crystal  space group  case  functional  result
Cs3(SH)S  P2_1/c  -  r2SCAN+rVV10  incompressibility 13 GPa
niobium nickel palladium antimonide Nb8Ni2PdSb4  I-42m  -  DFT (PBEsol)  volume 17.7 Å3/atom
Sr2PtAs2  Cmc21  (130) surface  the study of adsorption in HSE06 (starting from r2SCAN's structures)  E_ads(S) from HSE06 -1.18 eV
CsPO2NH  R-3  -  DFT (r2SCAN)  total magnetic moment per atom 0.00 μ_B/atom